Calculated properties

| Compound | Symmetry | Case | Functional | Remark | net spin magnetisation per cell [μ_B] |
|---|---|---|---|---|---|
| Co$_2$PtCu$_5$ | Cmmm, orthorhombic | neutral Cu monovacancy (VCu) (next to 4 Co, 6 Cu and 2 Pt), 32-atom supercell | r2SCAN | doubtful | 15.67 |